DFT results

HSE06 on r²SCAN geometries run on BN, B primary knock-on atom (PKA), hexagonal BN structure, bonded to 3 N, 192-atom cell at 0 K, at r2SCAN+rVV10's lattice, kicked along [-0.46 -0.54 1 -0.4], 46° from pointing at a bonded neighbour, on a line that passes 1.0 Å from the N atom 1.0 Å ahead, one trajectory after a recoil of 24.8 eV (remark: not checked against measurements) finished: trajectory maximum of E_pot − E_pot(perfect crystal) = 21.75 eV
r²SCAN molecular dynamics run on WSe2, W primary knock-on atom (PKA), 2H polytype, bonded to 6 Se, 150-atom cell at 0 K, at r2SCAN+rVV10's lattice, kicked about 3° off [-1010], 38° from pointing at a bonded neighbour, on a line that passes 1.6 Å from the W atom 2.9 Å ahead, one trajectory after a recoil of 42.8 eV finished: ΔE_pot at 98.83 fs (relative to the pristine crystal) = 31.29 eV, ΔE_pot at 140.91 fs (relative to the pristine crystal) = 28.24 eV, ΔE_pot at 210.98 fs (relative to the pristine crystal) = 26.49 eV, ΔE_pot at 316.95 fs (relative to the pristine crystal) = 26.07 eV, ΔE_pot at 474.49 fs (relative to the pristine crystal) = 22.17 eV, ΔE_pot at 705.81 fs (relative to the pristine crystal) = 19.90 eV
r²SCAN molecular dynamics run on WS2, S primary knock-on atom (PKA), 2H polytype, bonded to 3 W, 150-atom cell at 0 K, at r2SCAN+rVV10's lattice, kicked about 3° off [10-10], 65° from pointing at a bonded neighbour, on a line that passes 1.4 Å from the W atom 3.7 Å ahead, one trajectory after a recoil of 24.8 eV (remark: may be off, as a trajectory didn't conserve energy well) finished: ΔE_pot at 3.7 fs (relative to the pristine crystal) = 1.13 eV, ΔE_pot at 5.6 fs (relative to the pristine crystal) = 2.33 eV, ΔE_pot at 8.55 fs (relative to the pristine crystal) = 4.58 eV, ΔE_pot at 11.68 fs (relative to the pristine crystal) = 7.04 eV, ΔE_pot at 17.4 fs (relative to the pristine crystal) = 10.59 eV, ΔE_pot at 27.4 fs (relative to the pristine crystal) = 12.51 eV
HSE06 on r²SCAN geometries run on Si3N4, N primary knock-on atom (PKA), β-Si3N4 structure, on a threefold axis, bonded to 3 Si, 182-atom cell at 0 K, kicked about 3° off [10-10], 6° from pointing at a bonded neighbour, on a line that passes 0.2 Å from the Si atom 1.7 Å ahead, one trajectory after a recoil of 46.9 eV (remark: not checked against measurements) finished: trajectory maximum of E_pot − E_pot(perfect crystal) = 37.44 eV